With PBEsol, we obtain for monoclinic Au5Li (space group #10) a density of states within about 0.2 eV of the Fermi level of 0.254 states/eV per atom.